Simulation summary

Task: estimate the PET-OMAD-S (machine-learned potential) result for AsKLiTl (R3m).
Answer: elastic stiffness c44 9.42 GPa, Voigt-Reuss-Hill Poisson ratio ν_VRH 0.257, polycrystalline longitudinal sound velocity 2.745 km s⁻¹, transverse acoustic velocity vT in polycrystalline form 1.569 km s⁻¹ and θD from elastic constants 172.2 K